According to HSE06, substitutional Sb neighboring C at an interstitial site (Sb_Si–C_i) in diamond cubic Si (charge 0, spin 1/2, about Cs symmetry, nucleus: Sb with 4 Si at 2.57 to 2.67 Å, part of the defect, 3.29 Å from the atom with the most spin) has a quadrupole coupling eQVzz/h of ¹²¹Sb of -96.6 MHz, a field-gradient asymmetry η of 0.58, a net spin on the atom (in its Voronoi cell) of 0.038 electrons, a net s spin on the atom (in its PAW sphere) of 0.011 electrons, a net p spin on the atom (in its PAW sphere) of -0.012 electrons and a net d spin on the atom (in its PAW sphere) of 0.013 electrons.

According to PBEsol on HSE06 geometries, Sb replacing Ga (SbGa) in wurtzite GaN [P63mc] (charge +1, spin 1/2, about C3v symmetry, nucleus: Sb with 4 N at 2.07 to 2.12 Å, part of the defect, 2.12 Å from the atom with the most spin) has a quadrupole coupling eQVzz/h of ¹²¹Sb of -13.3 MHz and a net spin on the atom (in its Voronoi cell) of 0.184 electrons.